Computed values

1. L12 Pt₃Sn (Pm3̄m), (311) surface, film thickness 7.2 Å: LDA density of states within about 0.2 eV of the Fermi level 0.723 states/eV per atom